Calculated properties

tetragonal SrSbSe2F [No. 129], sodium interstitial (Na(i)) by a hydrogen-like model (on r²SCAN+rVV10's band mass) (remark: a hydrogen-like estimate) -> donor transition level below the conduction band minimum 0.00 eV, ionization energy of the deepest defect level, measured from the nearer band edge 0.00 eV
monoclinic Ga6Sr5O14 [No. 14], substitutional germanium on the gallium site (Ge(Ga)) by the study of a defect (r²SCAN, against HSE06's band edges, with one trapped carrier's self-interaction removed) -> defect formation energy (DFE) with EF at the center of the band gap, under defect-favoring growth conditions -0.27 eV
orthorhombic CuDyBaTe3 [No. 63] by r²SCAN (remark: 4f moments left out) -> net spin moment 0.0 μB/atom
Ga7MoSi8O28 [P1] by r²SCAN -> mean atomic volume 11 Å3/atom